When the reaction Ru(Cp)* + O* → Ru(cyclo[CCHCHCHCH])* + OH* on Ru(0001) is calculated with r2SCAN+rVV10//rev-vdW-DF2 (remark: the same calculation in rev-vdW-DF2 missed its lab check), the ETS − EIS, with the reactants adsorbed separately as the initial state is 1.90 eV.
When the elementary step CH₂C(O)CHC(CH)O* + O* → CH₂C(O)CHC(C)O* + OH* on Mo(111) is calculated with optB88-vdW//rev-vdW-DF2 (remark: the same calculation in rev-vdW-DF2 missed its lab check), the ETS − EIS, with the reactants adsorbed separately as the initial state is 1.22 eV.